DFT results

SiMe3(OH) adsorbed on hydroxylated monoclinic ZrO2(-111), with 4.5 bridging OH per nm² (intact molecule, surface coverage 0.75 nm^-2) was studied in r²SCAN+rVV10 (remark: at best metastable, as a reacted form is lower in r2SCAN+rVV10; a bond of the surface opens), where its shortest bond from adsorbate O to surface Zr equals 2.24 Å, its shortest hydrogen bond (O-H···O, from the adsorbate's H to the acceptor) equals 1.38 Å, its largest change in O-H bond length on adsorption equals 0.122 Å, its largest change in Si-O bond length on adsorption equals 0.016 Å and its largest change in Si-C bond length on adsorption equals 0.014 Å.